Compound	Space group	Functional	Formation energy [eV per atom]
HfSc2N	P3m1	r²SCAN	-1.07